Computed values

Crystal & Space group & Theory & Remark & Formation energy [eV atom⁻¹] \\
\hline
Cd$_{4}$Zn$_{2}$Se$_{5}$Te & Cm & LDA & doubtful: it includes the strain energy of another functional's geometry & -0.50 \\
lithium hexafluorohafnate & P$\bar{3}$1m & r2SCAN-L & - & -3.60 \\
ZrRuCoP2 & I-4m2 & PBEsol & - & -0.96 \\
BaSrCa$_{2}$S$_{8}$ & P2 & r2SCAN+rVV10 & - & -1.65 \\
CsKOsO$_{4}$ & I$\bar{4}$ & r2SCAN+D3(BJ)-ATM & doubtful: it includes the strain energy of another functional's geometry & -1.50 \\
Ti$_{4}$W$_{3}$Al & Pmmm & HSE06 & - & -0.04 \\
Ti$_{2}$NbWAl$_{2}$ & I4mm & PBEsol & - & -0.25 \\
Bi$_{4}$Te$_{4}$SeS & P2/m & rVV10 & - & -0.31 \\
Sn$_{2}$TeS$_{3}$ & R$\bar{3}$m & PET-OMAD-S (machine-learned potential) & - & -0.33 \\
HfSnTe4 & I-4 & PET-OMAD-S (machine-learned potential) & - & -0.19 \\
Ba$_{3}$STe$_{2}$ & P$\bar{3}$m1 & r2SCAN & - & -2.20 \\
Cd$_{2}$Mg$_{4}$S$_{3}$Se$_{3}$ & P3m1 & r2SCAN & - & -1.30 \\
PtZnF$_{4}$ & I$\bar{4}$ & RPA@r2SCAN & doubtful: it includes the strain energy of another functional's geometry & -1.67 \\
LiAuMoSe$_{4}$ & I$\bar{4}$ & LDA & - & -0.27 \\
Zr2N2O & C2/m & HSE06 & doubtful: two programs disagree under PBEsol & -2.21 \\
AlSc$_{3}$GaN$_{5}$ & R3m & PBEsol & - & -1.49 \\
ZnAl$_{2}$GeN$_{4}$ & I$\bar{4}$2m & WC & doubtful: it includes the strain energy of another functional's geometry & -0.87 \\
Sc$_{2}$TiB$_{6}$ & P6/mmm & PBEsol & - & -0.95 \\
Ca$_{2}$IrRhN$_{2}$ & Pmmm & r2SCAN & - & -0.74 \\
Na$_{2}$TlBiI$_{6}$ & R3 & PBEsol & - & -0.97 \\
YTi$_{2}$AlC & P4/mmm & SCAN+rVV10 & - & -0.49 \\
Ag$_{3}$Cd$_{2}$BiO$_{6}$ & C2/m & MACE-MPA-0 (machine-learned potential) & - & -0.83 \\
RbBaSrTlI$_{6}$ & R3 & r2SCAN & - & -1.83 \\
ZnCd$_{2}$C$_{3}$N$_{6}$ & C2/m & r2SCAN+D3(BJ)-ATM & - & -0.08 \\